DFT results

r²SCAN on HSE06 geometries gives the (Si(Hf) + Cu(i)) complex in monoclinic hafnia (charge 0, spin 1/2, about C1 symmetry, nucleus: Cu with 5 O at 2.02 to 2.23 Å, 1 Si at 2.16 Å and 2 Hf at 2.71 to 2.81 Å, part of the defect and with the most spin) (remark: not checked against measurements) a nuclear quadrupole coupling constant e²qQ/h of ⁶³Cu of -51.5 MHz.